## hydroxylated wurtzite ZnO(0001) (5.6 bridging OH/nm²), C atom (in C4H10Ga; bonded to 3 H and C; one of 2 alike) of reacted GaEt3 (split into C4H10Ga (on O) and C2H5 (on Zn)), coverage 0.92 per nm²
HSE06 ΔSCF on r2SCAN+rVV10 geometries results
remark: not checked against measurements; the slab has an unscreened polarization field; other products may be lower
carbon 1s core-electron binding energy shift (ΔCEBE) relative to the C site bonded to 3 H and one C in gaseous Ga(C2H5)3: -2.44 eV

## fluorinated monoclinic HfO2(001), with 7.6 bridging F per nm², C atom (bonded to 3 F and C; C-F 1.31 to 1.42 Å, C-C 1.55 Å) of intact adsorbed hexafluoroacetylacetone (enol), coverage 0.95 per nm²
PBEsol ΔSCF on r2SCAN+rVV10 geometries results
remark: not checked against measurements; one of several forms of this termination; the surface is metastable, as it has a lower form; at best metastable, as a reacted form is lower
C 1s core-level shift with respect to the C atom of gaseous hexafluoroacetylacetone that is bonded to 3 F and C and lies 1.34, 1.34, 1.34 and 1.52 Å from its heavy neighbours: -0.69 eV

## hydroxylated α-cristobalite SiO2(101) (single silanols, 4.9 OH/nm²), C atom (in C3H9O4Si; bonded to 3 H and Si) of the adsorbed product of the step O-SiMe2(OMe)* + O3 → O-SiMe(OMe)(OOOMe)* (earlier: SiMe2(OMe)2 binds at O-H and loses OMe as MeOH), coverage 0.61 per nm²
PBEsol ΔSCF on r2SCAN+rVV10 geometries results
remark: not checked against measurements; the product may have lower forms
core-level C 1s binding-energy shift (relative to C bonded to 3 H and Si in gaseous SiMe2(OMe)2): 0.35 eV

## bare monoclinic ZrO2(-111), C atom (in C2H6N; bonded to 3 H and N; one of 2 alike) of the adsorbed product of the step Hf(NMe2)4 → Hf(NMe2)3* + NMe2*, coverage 0.75 per nm²
r2SCAN ΔSCF on r2SCAN+rVV10 geometries results
remark: not checked against measurements; the product may have lower forms
C 1s CLS referenced to C bonded to 3 H and N in free Hf(NMe2)4, average of 8 like atoms: -1.14 eV
initial-state part of the C 1s shift relative to C bonded to 3 H and N in gaseous Hf(NMe2)4, a mean over 8 such atoms: 0.01 eV
final-state (screening) contribution to the C 1s core-level shift relative to C bonded to 3 H and N in gaseous Hf(NMe2)4, a mean over 8 such atoms: -1.15 eV

## hydroxylated α-Al2O3 (0001) facet with bridge-bonded OH at a surface concentration of 15.3/nm², C atom (in C4H10AlO3; bonded to 2 H, O and C) of the adsorbed product of the step O-AlEt2* + O3 → O-AlEt(CH2CH2-OOOH)* (earlier: AlEt3 monomer binds at O-H and loses Et as C2H6), coverage 0.73 per nm²
HSE06 ΔSCF on r2SCAN+rVV10 geometries results
remark: not checked against measurements; the product may have lower forms
ΔBE(C 1s) vs. C bonded to 3 H and C in AlEt3(g): 0.13 eV

## bare β-Si3N4(0001), C atom (bonded to 3 H and N; one of 8 alike) of intact adsorbed Zr(NMe2)4, coverage 0.67 per nm²
PBEsol ΔSCF on r2SCAN+rVV10 geometries results
remark: not checked against measurements; the surface is metastable, as it has a lower form; partly dissociated, with a bond stretched by over 18%
C 1s CLS relative to gas-phase Zr(NMe2)4 reference (C bonded to 3 H and N, mean over 8 atoms): 0.41 eV